| crystal | theory | remark | result |
|---|---|---|---|
| cubic SrZrO3(110) covered by RbAu(110) | r²SCAN+rVV10 | - | work per unit area to separate the interface into two free surfaces 0.97 J m⁻²; shortest nearest-neighbor distance across the interface 2.87 angstrom; interface dipole barrier -1.16 eV |
| CuInO2(01-12) covered by NaYS2(0001) | r²SCAN+rVV10 | - | work per unit area to separate the interface into two free surfaces 0.46 J m⁻²; shortest nearest-neighbor distance across the interface 2.14 angstrom; interface dipole barrier -1.95 eV |
| RuAl(111) covered by Ti6O(0001) | r²SCAN+rVV10 | - | work per unit area to separate the interface into two free surfaces 6.13 J m⁻²; shortest nearest-neighbor distance across the interface 2.36 angstrom; Φ(film) − Φ(substrate) 0.45 eV |
| Fm-3m VN(100) on I-42d CuAlS2(110) | r²SCAN+rVV10 | this method failed a lab check: work of separation | work per unit area to separate the interface into two free surfaces 0.79 J m⁻² |
| Pm-3m SmRh(110) on I41/amd SrCu2O2(100) | r²SCAN+rVV10 | this method failed a lab check: work of separation | work per unit area to separate the interface into two free surfaces 1.70 J m⁻² |
| Mg2Sn(110) covered by Y2Si2O7(010) | r²SCAN+rVV10 | - | work per unit area to separate the interface into two free surfaces 0.97 J m⁻²; shortest nearest-neighbor distance across the interface 1.93 angstrom; interface dipole barrier -2.30 eV |
| ferroelectric orthorhombic HfO2(110) covered by CoGa(110) | r²SCAN+rVV10 | this method failed a lab check: work of separation | work per unit area to separate the interface into two free surfaces 1.81 J m⁻² |
| double-layer LiSbO2 | r²SCAN+rVV10 | - | energy per unit area required to separate the layers 0.274 J m⁻²; interlayer shear force constant per unit area 7.2 GPa/nm; interlayer distance between facing atomic planes 3.473 angstrom |
| Pm-3m PrHg(111) on P21/c MoO2(010) | r²SCAN+rVV10 | - | work per unit area to separate the interface into two free surfaces 2.97 J m⁻²; shortest nearest-neighbor distance across the interface 2.31 angstrom; Φ(film) − Φ(substrate) -3.44 eV |
| AlF3(11-20) covered by InAs(110) | r²SCAN+rVV10 | - | work per unit area to separate the interface into two free surfaces 0.54 J m⁻²; shortest nearest-neighbor distance across the interface 2.19 angstrom; interface dipole barrier -1.87 eV |
| HgCdTe2(100) [zincblende (110)] covered by Ti3AlC2(0001) | r²SCAN+rVV10 | this method failed a lab check: work of separation | work per unit area to separate the interface into two free surfaces 2.61 J m⁻² |
| Ca4Sb2O(001) covered by MoGe2(001) | r²SCAN+rVV10 | this method failed a lab check: work of separation | work per unit area to separate the interface into two free surfaces 1.08 J m⁻² |
| Tb(0001) covered by Pd2B(110) | r²SCAN+rVV10 | - | work per unit area to separate the interface into two free surfaces 3.30 J m⁻²; shortest nearest-neighbor distance across the interface 2.71 angstrom; Φ(film) − Φ(substrate) 1.08 eV |
| AgInS2(110) covered by Sb2Se3(100) | r²SCAN+rVV10 | - | work per unit area to separate the interface into two free surfaces 0.35 J m⁻²; shortest nearest-neighbor distance across the interface 2.89 angstrom; interface dipole barrier -0.68 eV |
| cubic CdSe(110) covered by AlInAs2(100) [zincblende (110)] | r²SCAN+rVV10 | - | reversible work per unit area to separate the interface into two free surfaces 1.38 J m⁻²; distance between the closest film and substrate atoms 2.45 angstrom; interface dipole potential step 0.14 eV |
| Im-3m W(110) on I-42d CuInTe2(110) | r²SCAN+rVV10 | this method failed a lab check: work of separation | work per unit area to separate the interface into two free surfaces 2.05 J m⁻² |
| WSi2(101) covered by Ta2Ni(110) | r²SCAN+rVV10 | - | work per unit area to separate the interface into two free surfaces 4.94 J m⁻²; shortest nearest-neighbor distance across the interface 2.46 angstrom; Φ(film) − Φ(substrate) -1.15 eV |
| interface between Cu(111) and rock salt-structured TiN(110) | r²SCAN+rVV10 | - | reversible work per unit area to separate the interface into two free surfaces 2.67 J m⁻²; work of adhesion (limited to the metal's work of cohesion) 2.67 J m⁻²; contact angle (CA) 64 °; film–substrate separation 2.13 angstrom |
| Pnma GeS(001) on Fm-3m TbN(100) | r²SCAN+rVV10 | - | work per unit area to separate the interface into two free surfaces 1.19 J m⁻²; shortest nearest-neighbor distance across the interface 1.90 angstrom; interface dipole barrier 1.58 eV |
| ScAlN2(010) [wurtzite (10-10)] covered by Pt2Si3(0001) | r²SCAN+rVV10 | this method failed a lab check: work of separation | work per unit area to separate the interface into two free surfaces 2.87 J m⁻² |
| CuInO2(01-12) covered by HfN(100) | r²SCAN+rVV10 | this method failed a lab check: work of separation | work per unit area to separate the interface into two free surfaces 2.14 J m⁻² |
| P4/nmm SnO(001) on Cmc21 Sr2Nb2O7(010) | r²SCAN+rVV10 | - | work per unit area to separate the interface into two free surfaces 0.36 J m⁻²; shortest nearest-neighbor distance across the interface 3.46 angstrom; interface dipole barrier -0.02 eV |
| Pnma Ca2Sn(001) on P-3m1 AgScSe2(10-14) | r²SCAN+rVV10 | - | work per unit area to separate the interface into two free surfaces 1.36 J m⁻²; shortest nearest-neighbor distance across the interface 2.78 angstrom; interface dipole barrier -1.27 eV |
| interface between Cu(111) and rock salt-structured KBr(110) | r²SCAN+rVV10 | this method failed a lab check: a work of adhesion's change between two substrates | reversible work per unit area to separate the interface into two free surfaces 0.48 J m⁻²; work of adhesion (limited to the metal's work of cohesion) 0.48 J m⁻²; contact angle (CA) 138 ° |
| Hf2S(0001) covered by body-centered cubic W(111) | r²SCAN+rVV10 | - | work per unit area to separate the interface into two free surfaces 4.55 J m⁻²; shortest nearest-neighbor distance across the interface 2.63 angstrom; Φ(film) − Φ(substrate) -0.22 eV |
| BaO2H2(001) covered by hexagonal C(0001) | r²SCAN+rVV10 | this method failed a lab check: work of separation | work per unit area to separate the interface into two free surfaces 0.28 J m⁻² |
| As2Se3(010) covered by NbSi2(0001) | r²SCAN+rVV10 | this method failed a lab check: work of separation | work per unit area to separate the interface into two free surfaces 1.57 J m⁻² |
| CuAu(101) on ZrO2(101) (tetragonal zirconia structure) | r²SCAN+rVV10 | this method failed a lab check: a work of adhesion's change between two substrates | reversible work per unit area to separate the interface into two free surfaces 0.83 J m⁻²; work of adhesion (limited to the metal's work of cohesion) 0.83 J m⁻²; contact angle (CA) 114 ° |
| ZnSe(110) covered by LuPd(110) | r²SCAN+rVV10 | this method failed a lab check: work of separation | work per unit area to separate the interface into two free surfaces 1.46 J m⁻² |
| Ni(001) on LaAlO3(10−10) (rhombohedral perovskite structure) | r²SCAN+rVV10 | this method failed a lab check: a work of adhesion's change between two substrates | reversible work per unit area to separate the interface into two free surfaces 1.46 J m⁻²; work of adhesion (limited to the metal's work of cohesion) 1.46 J m⁻²; contact angle (CA) 120 ° |
| Pnma SrRuO3(100) on Pm-3m ThTe(110) | r²SCAN+rVV10 | - | work per unit area to separate the interface into two free surfaces 3.72 J m⁻²; shortest nearest-neighbor distance across the interface 2.19 angstrom; Φ(film) − Φ(substrate) 2.37 eV |
| interface between K(110) and Mo-terminated CuAl2-structured Mo2B(001) | r²SCAN+rVV10 | - | reversible work per unit area to separate the interface into two free surfaces 1.12 J m⁻²; work of adhesion (limited to the metal's work of cohesion) 0.26 J m⁻²; contact angle (CA) 0 °; film–substrate separation 3.15 angstrom |